{"formula": "Ir₂AgB₂", "sg": "I4/mmm, tetragonal", "xc": "r²SCAN", "reflectance (450 nm) [%]": 60, "reflectance (550 nm) [%]": 56, "reflectance (633 nm) [%]": 59, "reflectance (650 nm) [%]": 59}
{"formula": "HfPt₇Si₂", "sg": "I4/mmm, tetragonal", "xc": "r²SCAN", "unscreened plasma energy of free electrons [eV]": 4.51, "least unscreened plasma energy over polarisations [eV]": 3.98, "lowest plasmon [eV]": 17.95, "sunlight absorbed by an opaque piece [%]": 45, "daylight through a 10 nm film [%]": 15, "width of hyperbolic range [eV]": 0.00}
{"formula": "CaPd₂Sn₂", "sg": "P4/nmm, tetragonal", "xc": "r²SCAN", "states at the Fermi level [per eV per atom]": 0.43}
{"formula": "K₂LiIrCl₆", "sg": "P-3m1, trigonal", "xc": "HSE06", "calculated least direct gap [eV]": 3.46, "calculated band gap with spin-orbit coupling [eV]": 3.33, "calculated least direct gap with spin-orbit coupling [eV]": 3.35}
{"formula": "YAg(SeO₄)₂", "sg": "R-3, rhombohedral", "xc": "r2SCAN shifted to the HSE06 gap", "onset of direct absorption at 1 per μm [eV]": 5.35, "calculated onset above band gap [eV]": 0.63, "onset of direct absorption at 10 per μm [eV]": 6.26, "direct absorption at 589 nm [per μm]": 0.00, "efficiency of an ideal solar cell 0.5 μm thick by direct absorption [%]": 0.0}
{"formula": "Al2W3O12", "sg": "Pbcn", "xc": "HSE06", "calculated band gap [eV]": 6.12}
{"formula": "Ba₂CoRuO₆", "sg": "I4/mmm, tetragonal", "xc": "r2SCAN+U", "magnetic moment [μB per atom]": 0.00}
{"formula": "CaGa", "sg": "Pnma, orthorhombic", "xc": "r²SCAN", "width of hyperbolic range [eV]": 0.00, "mean interband ε2 from 800 to 2500 nm": 26}
{"formula": "Mn4SiO4(TeO3)Br2", "sg": "P21/m", "xc": "r2SCAN+U+rVV10", "electron mass (at 3° from a) [m_e]": 7.6, "electron mass (along b) [m_e]": 12, "electron mass (at 3° from the normal to the ab plane) [m_e]": 28}
{"formula": "TiNbO₄", "sg": "I4₁md, tetragonal", "xc": "r2SCAN+U", "volume [Å³ per atom]": 11.4}
{"formula": "BaPdGa2Ge", "sg": "I4mm", "xc": "r²SCAN", "remark": "metallic, and in good metals electrons carry most of the heat", "bulk over shear modulus": 2.24, "longitudinal sound speed [km/s]": 3.95, "transverse sound speed [km/s]": 2.09, "mean sound speed [km/s]": 2.34, "Debye temperature [K]": 249, "minimum lattice thermal conductivity [W/(m K)]": 0.58}
{"formula": "CaLa₄Cu₆S₁₀", "sg": "P-1, triclinic", "xc": "r²SCAN", "hole mass (at 4° from [10−1]) [m_e]": 0.58, "hole mass (at 19° from [101]) [m_e]": 1.3, "hole mass (along b) [m_e]": 1.9}
{"formula": "LaZnGa₂", "sg": "Pnma, orthorhombic", "xc": "r²SCAN", "formation energy [eV per atom]": -0.64}
{"formula": "Y₂Pt₄ZnGe₃", "sg": "P-4m2, tetragonal", "xc": "r²SCAN", "nearest neighbours (Pt–Ge) [Å]": 2.39, "nearest neighbours (Pt–Zn) [Å]": 2.52, "nearest neighbours (Y–Pt) [Å]": 3.19}
{"formula": "Sr₂Zn₄In₃Ge", "sg": "P-4m2, tetragonal", "xc": "r²SCAN", "density [g/cm³]": 6.13}
{"formula": "YMgZn₃", "sg": "Cmcm, orthorhombic", "xc": "r²SCAN", "reflectance (450 nm) [%]": 53, "reflectance (550 nm) [%]": 63, "reflectance (633 nm) [%]": 66, "reflectance (650 nm) [%]": 67}
{"formula": "Ti₈CuSb₂", "sg": "C2/m, monoclinic", "xc": "r²SCAN", "calculated band gap [eV]": 0.00}
{"formula": "Mn₃Rh₅B₂", "sg": "P4/mbm, tetragonal", "xc": "r²SCAN", "magnetic moment [μB per atom]": 0.00}
{"formula": "Sc8PTe3Se3", "sg": "R-3m", "xc": "r²SCAN", "absorption of a small sphere in water (400 to 700 nm) [μm²/μm³]": 23, "absorption of a small sphere in water (700 to 1350 nm) [μm²/μm³]": 9.5}
{"formula": "AgPt₂Se₃", "sg": "P-3m1, trigonal", "xc": "r²SCAN", "nearest neighbours (Pt–Se) [Å]": 2.45, "nearest neighbours (Ag–Pt) [Å]": 2.82}
{"formula": "Ag₂CuSnSe₃S", "sg": "Cm, monoclinic", "xc": "r2SCAN+rVV10", "interband ε2 (3 eV)": 2.5, "interband ε2 (5 eV)": 7.4}
{"formula": "Ti₂Se₃S", "sg": "P-3m1, trigonal", "xc": "HSE06", "calculated band gap [eV]": 0.00}
{"formula": "BaMg₃Rh₂", "sg": "Cmcm, orthorhombic", "xc": "r²SCAN", "field gradient Vzz (Ba) [×10²¹ V/m²]": -12.5, "field gradient's asymmetry (Ba)": 0.37, "quadrupole coupling size (Ba) [MHz]": 71.6, "highest NQR line (Ba) [MHz]": 36.6, "field gradient Vzz (Rh) [×10²¹ V/m²]": -12.3, "field gradient's asymmetry (Rh)": 0.26}
{"formula": "OsPS", "sg": "P21/c", "xc": "GW (G₀W₀@r2SCAN)", "calculated least direct gap [eV]": 1.72, "quasiparticle weight at valence top": 0.77, "quasiparticle weight at conduction bottom": 0.77, "calculated band gap with spin-orbit coupling [eV]": 1.31, "calculated least direct gap with spin-orbit coupling [eV]": 1.66}
{"formula": "V₁₂MoAu₃", "sg": "Pmmm, orthorhombic", "xc": "r²SCAN", "mean Bader charge (V) [e]": 0.62, "mean Bader charge (Mo) [e]": -1.38, "mean Bader charge (Au) [e]": -2.04}
{"formula": "Y₅Sc₃", "sg": "Cmmm, orthorhombic", "xc": "r²SCAN", "largest spin moment within a sphere [μB]": 0.75}
{"formula": "TaFeNi₂", "sg": "P4/mmm, tetragonal", "xc": "r²SCAN", "electrons per atom (filled shells, Ta 5d)": 4.1, "band centre from the Fermi level (filled shells, Ta 5d) [eV]": -3.63, "electrons per atom (filled shells, Fe 3d)": 6.9, "band centre from the Fermi level (filled shells, Fe 3d) [eV]": -2.64, "electrons per atom (filled shells, Ni 3d)": 8.8, "band centre from the Fermi level (filled shells, Ni 3d) [eV]": -2.65}
{"formula": "AgSbSe₂ (silver antimony selenide)", "sg": "C2/c, monoclinic", "xc": "r2SCAN with spin–orbit coupling", "valence spin splitting [meV]": 0.00, "valence spin splitting coefficient α [eV Å]": 0.00, "conduction spin splitting [meV]": 0.00, "conduction spin splitting coefficient α [eV Å]": 0.00}
{"formula": "Sc₁₀Ga₃Sb₃", "sg": "P-62m, hexagonal", "xc": "r²SCAN", "mean Bader basin volume (Sc) [Å³]": 14.3, "mean Bader basin volume (Ga) [Å³]": 32.6, "mean Bader basin volume (Sb) [Å³]": 36.3}
{"formula": "Mo2Rh5Ir", "sg": "Amm2", "xc": "r²SCAN", "calculated band gap with spin-orbit coupling [eV]": 0.00}
{"formula": "Ba₄SbS₂", "sg": "Cmcm, orthorhombic", "xc": "r2SCAN+rVV10", "net spin moment (with spin-orbit coupling) [μB per formula unit]": 0.98}
{"formula": "Hf4Pt3Au", "sg": "Pm", "xc": "r²SCAN", "states at the Fermi level per eV per atom of its element (Hf 5d)": 0.61, "states at the Fermi level per eV per atom of its element (Pt 5d)": 0.11, "states at the Fermi level per eV per atom of its element (Au 5d)": 0.067}